Calculated properties

crystal & space group & system & theory & remark & substitution energy E_sub [eV] \\
\hline
stannite Cu2HgSiTe4 & I-42m & Pd substituting for Cu, 1 in 8 & PBEsol & - & 0.14 \\
monoclinic Pb3Sn2S3Te2 & #8 & As atom occupying a S lattice site (next to 5 Pb and 1 Sn), on 1 of 9 sublattice sites & PET-OMat-S (machine-learned potential) & - & 1.15 \\
Zr2Ni2GeSb & Fdd2 & Ta substituting for Zr, 1 in 8 & r2SCAN+rVV10+SOC & doubtful: it includes the strain energy of another functional's geometry & 2.16 \\
tetragonal BaLaO & #129 & Se atom occupying an O lattice site, on 1 of 8 sublattice sites & r2SCAN & doubtful: a reported test of magnetic order or of stability may not show what is said of it & 1.96 \\